Simulation summary

* S-doped 2H-MoSe2 (P63/mmc) with 2.08% of Se sites substituted (6.7×10²⁰ cm⁻³), layered bulk, neutral dopants in a periodic supercell, undoped r2SCAN+rVV10 lattice parameters, without SOC: LAK on r2SCAN+rVV10 geometries (remark: the same calculation in HSE06 missed its lab check) theoretical ΔEg on doping (host-like band edges) 0.000 eV
* amorphous In-Ga oxide (In:Ga = 3:1), In atom (bonded to 5 O; 3.91 Å from the defect) at interstitial H (charge +1; as a hydroxyl; nearest metals In at 2.4 Å, In at 2.6 Å, In at 2.6 Å, In at 2.8 Å and In at 2.9 Å): r2SCAN meta-GGA (remark: not checked against measurements; a learned potential made the glass; without the cell's charged background, about 0.2 eV higher per unit of positive charge; with the core hole its sign may differ) In 1s binding energy shift in the initial-state approximation, relative to the In mean in the pristine film -0.25 eV, initial-state In 1s core-level binding energy shift relative to the same atom in the defect-free structure 0.07 eV
* amorphous Ga2O3, Ga atom (with a share of the trapped electrons; neighbours O at 1.82, 1.92 and 1.95 Å; nearest metal Ga at 2.33 Å; 3.89 Å from the defect) at interstitial H (charge -1; as a hydroxyl; nearest metals Ga at 2.5 Å, Ga at 2.5 Å, Ga at 2.8 Å, Ga at 2.9 Å and Ga at 3.1 Å): LAK on r2SCAN geometries (remark: such values missed their lab check; a learned potential made the glass; metals trap two of the electrons) ⁷¹Ga QCC (C_Q) -32.4 MHz, electric field gradient asymmetry parameter 0.59
* otherwise H-covered Si(001)-2×1, band of the Ge-H stretch of GeH bonded to Ge and two Si (one mode per cell) at the reacting site after the step Ge2H6(g) → Ge2H5* + H* (at the two atoms of one dimer (bare Ge and bare Ge)), 2.4 nm² cell: DFT (PBEsol) (remark: not checked against measurements; the product may have lower forms; rough, from few k-points) IR intensity per cell summed over both in-plane directions 30 km/mol
* first TS of the aqueous Ga(OH)2(H2O)-NH2 + H3PO4 reaction (Ga-N bond breaking, cluster model of GaN), 3 further explicit waters, etchant at 1 mol/L, a path on which the metal first binds the new group; at this point: Ga-O forms: B3LYP-D4/C-PCM length of the Ga–N bond to the leaving group 2.025 Å, magnitude of the unstable-mode frequency 78 cm^-1, Ga···O distance for the bond being formed 2.632 Å, angle of the bond being formed to the leaving-group bond 173 degrees
* a shorted capacitor of polar (Pca21) Hf0.5Zr0.5O2 (001) between N-ended TiN(111) electrodes, 8 cation planes thick, ordered alloy, rock-salt TiN strained to fit the film, abrupt single-domain model, polarization counted from cubic fluorite, with 1/2 O added for each outermost cation at its top interface, polarized away from the top interface, planes counted from the interface that the polarization points away from: r2SCAN+rVV10 (remark: not checked against measurements; an electrode reconstructed) PDOS of cation plane 1 at the Fermi level 0.00012 per eV per cation, PDOS of cation plane 2 at the Fermi level 6.8e-06 per eV per cation, PDOS of cation plane 3 at the Fermi level 5.7e-07 per eV per cation, PDOS of cation plane 4 at the Fermi level 7.2e-07 per eV per cation, PDOS of cation plane 5 at the Fermi level 5.8e-06 per eV per cation, PDOS of cation plane 6 at the Fermi level 5.1e-05 per eV per cation
* galena (PbS) in Fm-3m, Mg on Pb's site: HSE06 hybrid DFT dNN(Mg–S) at q = 0 2.65 Å, displacement of Mg from the lattice site in charge state 0 0.00 Å
* zinc-blende SiC, Mg_Si defect, 3C polytype, charge -1, spin 1/2, about C3v symmetry, nucleus: C with 3 Si at 1.86 Å and 1 Mg at 2.20 Å, with the most spin: r2SCAN on HSE06 geometries Voronoi atomic spin population ρ 0.524 electrons
* hexagonal La2O3 in P-3m1, trigonal, Ge_La defect, M_tot = 0 μ_B at q = +1, M_tot = 1 μ_B at q = 0: HISS (remark: one charge is never the lowest (negative U); the host also self-traps holes; such values missed their lab check) 0 K emission peak width (FWHM) for capture of a VBM hole by the 0 charge state 0.64 eV
* hydroxylated bixbyite Y2O3(111), with 3.1 bridging OH per nm², C atom (in CHO2; bonded to H and 2 O) of reacted HCOOH (split into CHO2 (on Y) and H (on O)), coverage 0.52 per nm²: r2SCAN on r2SCAN+rVV10 geometries (remark: other products may be lower) net Bader charge of the carbon atom in the ground state 1.68 e
* lone Au atom adsorbed on Ti(0001) with both in-plane lattice constants expanded by 3%: DFT (PBEsol) (remark: the same calculation in r2SCAN+rVV10 missed its lab check on metal adatoms) E_ads (vs. isolated atom, negative = bound) -4.682 eV
* first intermediate in the aqueous cleavage of the Si-O bond of Si(OH)3-OSi(CH3)3 (a cluster model of a silylated oxide or low-k film) by HF with H3O⁺, 3 further explicit waters, etchant at 1 mol/L, its parts already together, associative path; at this point: adduct: ωB97M-V/SMD//B3LYP-D4 Wiberg bond order between the central Si and the leaving O 0.66, IAO net charge q(Si) of the central atom 1.93 e, q_IAO(leaving O) -0.98 e, bond order (Wiberg) of the new Si–F linkage 0.53
* a-HfO2/a-InGaZn4O7 stack, O atom (bonded to 3 Zn at 1.98 to 2.01 Å and 1 In at 2.22 Å; 3.4 Å from the defect's centre; 3.3 Å into the amorphous InGaZn4O7 from the interface) at an O vacancy with added N (charge -1; 0.9 Å into the amorphous InGaZn4O7 from the interface) in a stack: PBEsol ΔSCF on HSE06 geometries (remark: atoms' shifts narrowly missed their lab check; one small model of the interface) O 1s BE shift vs. the same atom without the defect -0.01 eV, O 1s initial-state shift referenced to the same atom without the defect -0.02 eV, screening part of the defect-induced O 1s core-level shift (same atom, with vs. without the defect) 0.01 eV
* monoclinic ZrO2, Se_O defect, at the O site with 3 Zr neighbors (average distance 2.09 Å), spin moment 1 μB in the +1 charge state and 0 μB in the 0 charge state: r2SCAN + one-dimensional multiphonon theory with HSE06 coupling (remark: it has rearranged away from the named sites; one charge is never the lowest (negative U); the host also self-traps holes; such values missed their lab check badly, and real capture can be far faster) hole capture cross section by direct multiphonon emission at 300 K for the defect in charge state 0 3.4e-17 cm²
* solution-phase reaction H2O2 + Si(OH)3(OGeF3) → GeF3(OOH) + Si(OH)4 (solvent: water), in pure water, 1 M undissociated molecules, continuum solvation only: LC-ωPBE-D3(BJ)/SMD//B3LYP-D4 (remark: checked against only a few measurements) ΔG of reaction (25 °C) 30.2 kJ mol⁻¹
* indium gallium oxide (amorphous, 1 In per 1 Ga), O atom (bonded to 1 In and 2 Ga; 3.75 Å from the defect) at an O vacancy (charge +2; the missing O was bonded to 3 In; nearest metals In at 2.7 Å, In at 2.7 Å, Ga at 2.8 Å, In at 2.9 Å and In at 3.2 Å): r2SCAN meta-GGA (remark: such values missed their lab check; a learned potential made the glass) ¹⁷O C_Q 6.07 MHz, electric field gradient asymmetry parameter 0.12